Within HISS, the vacancy-germanium pair (V_{O}–Ge_{Si}) in alpha-quartz SiO2 (net spin 0 μB at charge 0 and 1 μB at charge -1) (remark: the same atoms are lower as another defect; from an extrapolated curve; such values missed their lab check) is found to have a relaxation energy in charge state -1, from the equilibrium geometry of charge state 0 of 2.20 eV and a Huang–Rhys factor on the q = -1 potential energy surface, starting from the q = 0 structure of 84.

Within DD-PBE0 on HSE06 geometries, Zn on In's site next to interstitial F in bixbyite In2O3 [Ia-3] (charge -1, spin 1/2, on the In site with 6 O at a mean 2.18 Å, about C1 symmetry, nucleus: In with 6 O at 2.13 to 2.27 Å, 2.27 Å from the atom with the most spin) (remark: the isotropic part lacks core polarization) is found to have a ¹¹⁵In isotropic hyperfine constant of -69.8 MHz and a ¹¹⁵In dipolar hyperfine coupling T (A∥ = A_iso + 2T) of -2.33 MHz.

zinc blende GaN with Li on 4.17% of the cation sites and Hf on 8.33% of the cation sites (stress-free, one quasi-random Ga42Hf4Li2N48 cell) was studied in r²SCAN+rVV10, where its Q_Bader(Ga), mean equals 1.64 e, its Q_Bader(Li), mean equals 0.87 e, its Q_Bader(Hf), mean equals 2.31 e and its Q_Bader(N), mean equals -1.67 e.

The ligand transfer F* + SnCl4 → Cl* + SnFCl3, which hands Cl to a top Li atom (originally bonded to 5 F) on LiF(100) surface (1.18 nm² cell) was studied in rev-vdW-DF2//r²SCAN+rVV10 (remark: r2SCAN+rVV10 missed its lab check on barriers; no saddle was found), where its activation barrier relative to the adsorbed state equals 1.05 eV and its maximum energy climb along the path through desorption, from any state to a later one equals 1.05 eV.

An O atom (of a hydroxyl; neighbours Zn at 1.98 Å (which has 4 O), Zn at 2.05 Å (4 O), Zn at 2.08 Å (4 O); H at 0.997 Å; 1.0 Å from the defect) at interstitial H (charge +1; as a hydroxyl; nearest metals Zn at 2.4 Å, Zn at 2.4 Å, Zn at 2.5 Å, Ga at 2.6 Å and Zn at 2.6 Å) in amorphous In-Ga-Zn oxide (In:Ga:Zn = 1:3:6) was studied in HSE06 on r²SCAN geometries (remark: such values missed their lab check; a learned potential made the glass), where its ¹⁷O quadrupole coupling constant (C_Q) equals -3.88 MHz and its η_Q equals 0.43.

Within HSE06 on r²SCAN geometries, an O atom (bonded to 1 In and 2 Ga; 3.20 Å from the defect) at interstitial H (charge +1; as a hydroxyl; nearest metals Ga at 2.4 Å, Ga at 2.5 Å, Ga at 2.6 Å, In at 2.8 Å and Ga at 2.8 Å) in a-In-Ga-O (cation ratio In:Ga = 1:5) (remark: such values missed their lab check; a learned potential made the glass) is found to have a ¹⁷O quadrupole coupling constant (C_Q) of 5.41 MHz.

gaseous ZrEt4 (name: tetraethylzirconium) was studied in G0W0@ωB97X-D3(BJ)//ωB97X-D3(BJ) (remark: not checked against measurements), where its E_B of occupied level 7 (numbered from the HOMO, degenerate levels grouped) equals 15.3 eV, its E_B of occupied level 8 (numbered from the HOMO, degenerate levels grouped) equals 19.6 eV, its E_B of occupied level 9 (numbered from the HOMO, degenerate levels grouped) equals 23.5 eV and its E_B of occupied level 10 (numbered from the HOMO, degenerate levels grouped) equals 35.9 eV.

Within HSE, the hydrogen-yttrium pair (H_{i}–Y_{Zr}) in baddeleyite (ZrO2) (charge -1, spin 1/2, about C1 symmetry, nucleus: Zr with 7 O at 2.14 to 2.26 Å and 1 H at 2.35 Å, with the most spin) (remark: this charge is never the stable one) is found to have a spin density integrated over the atom's Voronoi cell of 0.365 electrons, an integrated s spin density inside the atomic PAW sphere of 0.032 electrons, a d contribution to the site's PAW-sphere spin magnetisation of 0.271 electrons and a f-orbital spin population in the atom's PAW sphere of 0.001 electrons.

magnesium and germanium co-doped GaN, rocksalt phase, at 16.7% and 16.7% of the cation sites, respectively (stress-free, one quasi-random Ga32Mg8Ge8N48 cell) was studied in r²SCAN+rVV10, where its average effective coordination number of Ga equals 5.9, its average first-shell bond length of Ga equals 2.104 Å, its average effective coordination number of Ge equals 5.9, its average first-shell bond length of Ge equals 2.031 Å, its average effective coordination number of Mg equals 6.0 and its average first-shell bond length of Mg equals 2.173 Å.

A Ga atom (bonded to 4 O; 2.63 Å from the defect) at interstitial H (charge +1; as a hydroxyl; nearest metals Ga at 2.4 Å, Ga at 2.5 Å, Ga at 2.5 Å, Ga at 2.6 Å and Ga at 3.0 Å) in Ga2O3 in the amorphous phase was studied in r²SCAN (remark: not checked against measurements; a learned potential made the glass; without the cell's charged background, about 0.2 eV higher per unit of positive charge; with the core hole its sign may differ), where its initial-state gallium 1s core-electron binding energy minus its mean value in the film without defects equals 0.06 eV and its Ga 1s binding energy shift in the initial-state approximation, relative to the same atom without the defect equals -0.02 eV.

Within PBEsol ΔSCF on HSE06 geometries, a Ga atom (bonded to 2 O at 1.83 to 1.92 Å and 2 As at 2.46 to 2.53 Å; bonded to the added O; 0.6 Å into the In0.5Ga0.5As from the interface) at a Ga dangling bond (backed by two As and one O) with added OH (charge 0; 0.2 Å into the amorphous Al2O3 from the interface) in a stack of cation-terminated In0.5Ga0.5As(001) capped with Al2O3 (remark: atoms' shifts narrowly missed their lab check; one small model of the interface; the alloy is an ordered stand-in) is found to have a Ga 2p BE shift vs. the same atom without the defect of 0.02 eV, an initial-state contribution to the Ga 2p core-level shift relative to the same atom without the defect of -0.19 eV and a final-state term of ΔE_B(Ga 2p) relative to the same atom in the defect-free model of 0.21 eV.

the formation of Sb(N(CH3)2)2(SiH3) and HN(CH3)2 from Sb(N(CH3)2)3 and SiH4 in the gas phase was studied in ωB97X-D3(BJ), where its Sb–N bond distance (reacting bond, first reactant) equals 2.01 Å, its Sb-N Mayer BO (reacting bond, reactant 1) equals 0.89, its first reactant's Hirshfeld charge on antimony equals 0.45 e, its d(H–Si) of the reacting bond in the second reactant equals 1.48 Å and its Mayer bond order of the reacting H-Si bond in the second reactant equals 0.96.